Computed values

Cr3MnSn2 (#99) | HSE06 | calculated band gap Eg: 0.00 eV
MgBe3Se4 (P63mc) | HSE06 | calculated band gap Eg: 4.16 eV
InAl3As2Sb2 (#160), at 3 GPa | TASK | calculated band gap Eg: 1.73 eV
Sr2Zn3Al (#187) | HISS | calculated band gap Eg: 0.00 eV
TaTiGeSi3 (C2) | optB88-vdW | calculated band gap Eg: 0.00 eV
Cu2TlAlTe4 (#121) | HSE06 | calculated band gap Eg: 0.36 eV
Sc8Zr2ZnHg (I4/mmm), -2% uniaxial strain along [110] | HSE12s | calculated band gap Eg: 0.00 eV
low-temperature orthorhombic sodium cyanide (#59) | WC+SOC | calculated band gap Eg: 5.06 eV
AgCuCdGeSeS3 (P1) | r2SCAN | calculated band gap Eg: 0.56 eV
delafossite copper aluminum dioxide (#166) | PBEsol+DMFT | calculated band gap Eg: 4.00 eV
TlNbO3 (R3m) | WC | calculated band gap Eg: 1.51 eV
TiTaNbC3 (#99) | SOGGA | calculated band gap Eg: 0.00 eV
Ti2HfC3 (#71) | PBEsol | calculated band gap Eg: 0.00 eV
InGaAsSb (#31) | PBEsol | calculated band gap Eg: 0.00 eV
Sr3Ag2Sn2P4 (#164), lattice parameters set to Sr3Ag2Zn2P4 values | HSEsol | calculated band gap Eg: 0.00 eV
MgLa4Cu (#123) | WC | calculated band gap Eg: 0.00 eV
ScLiO2 (#166) | HSE06 | calculated band gap Eg: 5.21 eV
AsSeCl (P3m1), at 1 GPa | HSE06+D3 | calculated band gap Eg: 1.69 eV
half-Heusler YPdSb, ε_biax = -3.6% in the (001) plane | LDA (remark: doubtful: the gap is so narrow that the bands may be crossed or inverted) | calculated band gap Eg: 0.10 eV
Sc3Cu2 (#139), at 4 GPa | HSE06 | calculated band gap Eg: 0.00 eV
Cs4Pt2S2TeSe (#8) | r2SCAN+D3(BJ)-ATM | calculated band gap Eg: 1.31 eV
SrZn2 (P4/nmm), on the lattice of SrAl2 | r2SCAN+D3(BJ) | calculated band gap Eg: 0.00 eV
Na2Cu2ZrS4 (C2/m) | SCAN0 | calculated band gap Eg: 1.60 eV
ordered Cd0.5Hg0.5S (#5), (010) in-plane biaxial strain of +2.4%, no out-of-plane cell relaxation | HSE12 | calculated band gap Eg: 1.95 eV